First-principles data

the gas-phase dissociative electron attachment e⁻ + GaOBr → GaO + Br⁻ / PBE0-D3(BJ)//ωB97X-D3(BJ) (remark: not checked against measurements) / thermochemical threshold energy at 0 K: -0.15 eV
reaction SbCl4(g) + e⁻ → SbCl3(g) + Cl⁻(g) / r2SCAN-D4//ωB97X-D3(BJ) (remark: not checked against measurements) / thermochemical threshold energy at 0 K: -2.47 eV
reaction Si3H8(g) + e⁻ → SiH(SiH3)2(g) + H⁻(g) / B2GP-PLYP-D3(BJ)//ωB97X-D3(BJ) (remark: not checked against measurements) / thermochemical threshold energy at 0 K: 3.07 eV
reaction ReO2F2(g) + e⁻ → ReO2F(g) + F⁻(g) / PBE0-D3(BJ)//ωB97X-D3(BJ) (remark: not checked against measurements) / thermochemical threshold energy at 0 K: 1.05 eV
gas-phase ion-pair formation e⁻ + In(vinyl) → In⁺ + C2H3⁻ + e⁻ / CCSD(T)//ωB97X-D3(BJ) (remark: not checked against measurements) / thermochemical threshold energy at 0 K: 7.67 eV
gas-phase dissociative electron attachment e⁻ + HfCp(NH2)2 → Hf(NH2)2 + Cp⁻ / ωB97M-V//ωB97X-D3(BJ) (remark: not checked against measurements; the spin-orbit correction may lower a closed shell slightly too much) / thermochemical threshold energy at 0 K: 2.45 eV
fragmentation of gaseous C3H6 into C2H3 and CH3⁻ upon electron capture, parent molecule: propene / r2SCAN-D4//ωB97X-D3(BJ) (remark: not checked against measurements) / thermochemical threshold energy at 0 K: 4.08 eV
the gas-phase dissociative electron attachment e⁻ + Mo(allyl)3 → Mo(allyl)2 + allyl⁻ / B2GP-PLYP-D3(BJ)//ωB97X-D3(BJ) (remark: not checked against measurements; a ground state's spin is unsure) / thermochemical threshold energy at 0 K: 2.34 eV
FeCl(g) + e⁻ → Fe⁻(g) + Cl(g) / B2GP-PLYP-D3(BJ)//ωB97X-D3(BJ) (remark: not checked against measurements; a ground state's spin is unsure) / thermochemical threshold energy at 0 K: 3.33 eV
gas-phase DI process e⁻ + GaCl2(OH2) → 2e⁻ + GaCl2⁺ + H2O / PBE0-D3(BJ)//ωB97X-D3(BJ) (remark: not checked against measurements) / thermochemical threshold energy at 0 K: 8.75 eV
the gas-phase dissociative ionization e⁻ + WHCl5 → WHCl4 + Cl⁺ + 2 e⁻ / ωB97M-V//ωB97X-D3(BJ) (remark: not checked against measurements) / thermochemical threshold energy at 0 K: 15.04 eV
gas-phase dissociative electron attachment e⁻ + BCl2(NHMe) → BCl(NHMe) + Cl⁻ / r2SCAN-D4//ωB97X-D3(BJ) (remark: not checked against measurements) / thermochemical threshold energy at 0 K: 1.47 eV
electron-induced dipolar dissociation of gaseous GaHI into I⁻ and GaH⁺ / CCSD(T)//ωB97X-D3(BJ) (remark: not checked against measurements) / thermochemical threshold energy at 0 K: 7.16 eV
the gas-phase ion-pair formation e⁻ + TaOF → TaO⁺ + F⁻ + e⁻ / B2GP-PLYP-D3(BJ)//ωB97X-D3(BJ) (remark: not checked against measurements) / thermochemical threshold energy at 0 K: 10.37 eV
the gas-phase ion-pair formation e⁻ + CS → C⁻ + S⁺ + e⁻ / ωB97M-V//ωB97X-D3(BJ) (remark: not checked against measurements) / thermochemical threshold energy at 0 K: 16.41 eV
gas-phase dissociative ionization e⁻ + TaEtCl2 → TaCl2 + C2H5⁺ + 2 e⁻ / ωB97M-V//ωB97X-D3(BJ) (remark: not checked against measurements; a ground state's spin is unsure) / thermochemical threshold energy at 0 K: 10.91 eV
gas-phase dissociative electron attachment e⁻ + MgMe(NH2) → Mg(NH2) + CH3⁻ / ωB97M-V//ωB97X-D3(BJ) (remark: not checked against measurements) / thermochemical threshold energy at 0 K: 2.81 eV
gas-phase dissociative ionization e⁻ + BMe2(NH2) → BMe(NH2)⁺ + CH3 + 2 e⁻ / r2SCAN-D4//ωB97X-D3(BJ) (remark: not checked against measurements) / thermochemical threshold energy at 0 K: 10.28 eV
gas-phase dissociative electron attachment e⁻ + ZnMe(OtBu) → Zn(OtBu) + CH3⁻ / r2SCAN-D4//ωB97X-D3(BJ) (remark: not checked against measurements) / thermochemical threshold energy at 0 K: 3.13 eV
gas-phase ion-pair formation e⁻ + Al(iBu)Cl2 → AlCl2⁻ + iBu⁺ (rearranged) + e⁻ / B2GP-PLYP-D3(BJ)//ωB97X-D3(BJ) (remark: not checked against measurements) / thermochemical threshold energy at 0 K: 7.58 eV
Cl-loss channel forming TaO⁻ in DEA to gaseous TaOCl / PBE0-D3(BJ)//ωB97X-D3(BJ) (remark: not checked against measurements; a ground state's spin is unsure; lacks the spin-orbit correction) / thermochemical threshold energy at 0 K: 3.53 eV
fragmentation of gaseous WCl5(NH2) into WCl5 and NH2⁻ upon electron capture / PBE0-D3(BJ)//ωB97X-D3(BJ) (remark: not checked against measurements) / thermochemical threshold energy at 0 K: 1.71 eV
gas-phase dissociative ionization e⁻ + HfEt(NMe2)3 → HfEt(NMe2)2⁺ (rearranged) + NMe2 + 2 e⁻ / r2SCAN-D4//ωB97X-D3(BJ) (remark: not checked against measurements) / thermochemical threshold energy at 0 K: 9.28 eV
gas-phase dissociative electron attachment e⁻ + SnMeBr3 → SnBr3⁻ + CH3 / CCSD(T)//ωB97X-D3(BJ) (remark: not checked against measurements) / thermochemical threshold energy at 0 K: -1.24 eV